Calculated properties

orthorhombic LaZn2Al4 in Cmmm
functional: DFT (r2SCAN)
enthalpy of formation: -0.3 eV per atom

rhombohedral KCo2MnCl8 in R-3
functional: r2SCAN+U+rVV10
enthalpy of formation: -1.3 eV per atom